Calculated properties

r²SCAN run on Pb2TaRuO6 (R-3, no. 148), (11-20) facet, 11.3 Å film finished: largest atomic spin magnetic moment = 0.673 μB
HSE06 run on Na4NiPdCr2F14 (C2/m, no. 12) finished: largest atomic spin magnetic moment = 2.377 μB
r2SCAN+rVV10 run on MnCl2Br2 (P-1, no. 2) finished: largest atomic spin magnetic moment = 3.036 μB
BEEF-vdW run on InMnI3 (C2/m, no. 12) (remark: not the ground state) finished: largest atomic spin magnetic moment = 4.278 μB